bare RuAl(110), B atom (bonded to 3 H, and to 2 Ru and Al of the surface) of intact adsorbed BH3, coverage 1.00 per nm² by RPBE ΔSCF on r2SCAN+rVV10 geometries (remark: not checked against measurements; partly dissociated, with a bond stretched by over 18%) → core-level B 1s binding-energy shift (relative to B bonded to 3 H in gaseous BH3, after adding the adsorbate-free surface's work function) -4.45 eV
wurtzite GaN, defect pair of gallium-site boron and nitrogen-site phosphorus, charge 0, atom: B with 3 N at 1.64 to 1.65 Å and 1 P at 1.96 Å, part of the defect by PBEsol ΔSCF on r2SCAN geometries (remark: such values missed their lab check, which had only other elements) → core-level B 1s binding-energy shift (relative to B on Ga's site at charge 0) -0.70 eV